Simulation summary

wurtzite AlN [P63mc], Zr_Al-N_i complex, charge +1, spin 1/2, about C1 symmetry, nucleus: Al with 4 N at 1.85 to 1.87 Å, 2.7 Å from the atom with the most spin / DFT-HSE06 (remark: the isotropic part lacks core polarization) / isotropic ²⁷Al hyperfine coupling a 61.0 MHz / axial ²⁷Al hyperfine coupling b (A∥ = a + 2b) 7.50 MHz
Si(001)-(2×1), bare except at the reaction site, reaction F* + H* → HF(g) (recombinative desorption) at facing atoms of two dimer rows (Si-F and Si-H), lateral cell area of 2.36 nm² / r2SCAN+rVV10 (remark: a state with two lone dangling bonds may have a lower, spin-polarized form) / zero-point correction to the reaction energy (to the separated products) -0.05 eV